We ran r2SCAN meta-GGA on V3C (Cmcm) and found that its total magnetic moment per atom is 0.00 μB/atom.
Experimentally, CuMoO4 (P-1) has a bulk modulus of 68 GPa (γ, powder, third-order Birch-Murnaghan fit, B0' = 3.1, high-pressure XRD). We ran r²SCAN+U on copper molybdate-III and found that its compression modulus is 110 GPa.
We ran r2SCAN meta-GGA on NdTa3O9 (P21/m) (remark: 4f moments left out) and found that its total magnetic moment per atom is 0.00 μB/atom.
We ran HSE06 hybrid DFT on LaZn3As3 (Pnma) and found that its κL along a at 300 K (HSE06, BTE) is 1.18 W m-1 K-1, its lattice thermal conductivity along the b axis at 300 K from the Boltzmann transport equation with HSE06 is 2.60 W m-1 K-1, its c-axis lattice thermal conductivity at 300 K from the Boltzmann transport equation with HSE06 is 1.48 W m-1 K-1, its HSE06 BTE mean free path Λ50 at 50% thermal conductivity accumulation at 300 K is 29.7 nm, its orientation-averaged phonon thermal conductivity at 300 K excluding phonon-isotope scattering (BTE with the HSE06 hybrid functional) is 1.76 W m-1 K-1 and its four-phonon scattering fraction for heat-carrying phonons at 300 K (BTE, HSE06) is 7.0 %.